Calculated properties

formula	case	functional	remark	net spin within the atom's Voronoi cell [electrons]
m-hafnium(IV) oxide	nitrogen–yttrium defect pair (N$_{\mathrm{O}}$–Y$_{\mathrm{Hf}}$), charge -1, spin 1/2, on the O site with 4 Hf at a mean 2.20 Å, about C1 symmetry, nucleus: Hf with 6 O at 2.04 to 2.30 Å and 1 N at 2.15 Å, 2.15 Å from the atom with the most spin	DD-PBE0 on HSE06 geometries	this charge is never the stable one	-0.004
4H-carborundum	ruthenium substituting for silicon (Ru$_{\mathrm{Si}}$), 4H polytype, charge -1, spin 1/2, on the hexagonal site of Si, about Cs symmetry, nucleus: Si with 4 C at 1.85 to 1.90 Å, 3.09 Å from the atom with the most spin, mean of 2 alike	r2SCAN on HSE06 geometries	-	0.036